First-principles data

| formula | symmetry | method | result |
|---|---|---|---|
| RbAcPtO3 | C2/m | r2SCAN | m*h,b 0.95 m₀; c-axis hole effective mass 15 m₀ |
| CaZnOSe | P63mc, no. 186 | r2SCAN | ΔEf -2.01 eV atom⁻¹ |